{"formula": "ZrHfS₂Te₂", "sg": "P3̄m1", "case": "(0001)-plane biaxial strain: +1.5%", "xc": "vdW-DF", "remark": "doubtful", "energy relative to the unstrained structure [meV atom⁻¹]": 4.337}
{"formula": "Sr2ZnO2Br2", "sg": "C2/m", "case": "+0.5% biaxial strain in the (100) plane", "xc": "LDA", "energy relative to the unstrained structure [meV atom⁻¹]": 0.262, "average in-plane stress (σ_xx + σ_yy)/2 (tensile > 0) [GPa]": 0.400}
{"formula": "CdRbCl₃", "sg": "P6₃/mmc", "case": "(101̄0)-plane biaxial strain: -1.5%", "xc": "GGA-PBEsol", "energy relative to the unstrained structure [meV atom⁻¹]": 1.424, "average in-plane stress (σ_xx + σ_yy)/2 (tensile > 0) [GPa]": -0.554}
{"formula": "Zn₃MgO₄", "sg": "P3m1", "case": "+2.25% axial strain along [0001] at fixed cross-section", "xc": "r²SCAN", "energy relative to the unstrained structure [meV atom⁻¹]": 3.842, "uniaxial stress σ (positive in tension) [GPa]": 4.651}